Computed values

transition-state theory on r2SCAN+rVV10 run on methylated a-SiO2 representing SiOCH, with surface densities of 2.8 nm⁻² for Si-CH3 and 1.4 nm⁻² for OH, reaction O-H* + Ru(EtCp)(dmpd) → O-Ru(EtCp)* + Hdmpd (Ru(EtCp)(dmpd) = (2,4-dimethylpentadienyl)(ethylcyclopentadienyl)ruthenium) at a full inhibitor layer of acetic acid (bound by AcOH + OH* → C2H3O2* + H2O; 0.7 per nm²), 1.45 nm² cell, gas at 10 Pa (remark: not checked against measurements; one patch of a glass that a learned potential made; the slab may have a lower form; the top may be a constrained point on the way into the layer; with estimated vibrations) finished: Arrhenius activation energy at 250 °C, relative to the adsorbed state = 1.47 eV, log10 of the prefactor of the reaction from the adsorbed state in s⁻¹ at 250 °C = 13.1, log10 of the surface reaction rate constant relative to the adsorbed state, k in s⁻¹, T = 250 °C = -1.0, log10 k_r (reverse reaction, k_r in s⁻¹) at 250 °C = 8.1, log10 of the reactive sticking probability at 250 °C = -16.0
PBE0-D3(BJ)//ωB97X-D3(BJ) run on the gas-phase dissociative ionization e⁻ + AlMe2(SiH3) → AlMe(SiH3)⁺ + CH3 + 2 e⁻ (remark: not checked against measurements) finished: thermodynamic threshold (T = 0 K) = 9.57 eV